Simulation summary

r2SCAN run on hexagonal Zr3Ti2Ir3 (P6_3/mcm) finished: N(E_F) with SOC = 0.83 per eV per atom, cohesive energy with SOC = 6.53 eV atom⁻¹